AgAu3In8 (P422); SG4; compression modulus: 78 GPa
Au2V4CN (#164), point defect B_C, 1 in 4; DFT (PBEsol); density of states within about 0.4 eV of the Fermi energy: 0.659 states/eV per atom